| compound | space group | case | theory | formation energy (E$_F$ = E$_g$/2) [eV] |
|---|---|---|---|---|
| Cu$_2$CdSiTe$_2$S$_2$ | Fmm2, #42 | missing Cd atom, growth conditions giving the lowest defect formation energy | r2SCAN with HSE06 band edges | 0.37 |